crystal & symmetry & functional & remark & heat of formation [eV atom⁻¹] \\
\hline
MgGeO₂ & P4/nmm, tetragonal & DFT-r2SCAN & doubtful: it includes the strain energy of another functional's geometry & -1.70 \\
SnZrReSe₆ & P3m1, trigonal & DFT-PBE & doubtful: it includes the strain energy of another functional's geometry & -0.50 \\